Simulation summary

| compound | system | functional | remark | apparent activation energy relative to the separated reactants [eV] | activation barrier from the adsorbed state [eV] | inhibitor-induced shift in transition-state energy (inhibited minus uninhibited surface, each at its best site) [eV] | reaction energy before product desorption, relative to the separated reactants [eV] |
|---|---|---|---|---|---|---|---|
| clean (0001) surface of ruthenium | reaction HfCpCl3 → C5H4Cl3Hf* + H* (by C-H scission; HfCpCl3 = trichloro(cyclopentadienyl)hafnium) at a full inhibitor layer of acetic acid (bound by AcOH → C2H3O2* + ½ H2; 7.6 per nm²), less one molecule per cell,, 1.57 nm² cell | optB88-vdW//r2SCAN+rVV10 | not checked against measurements | 1.29 | 1.86 | 3.02 | 1.07 |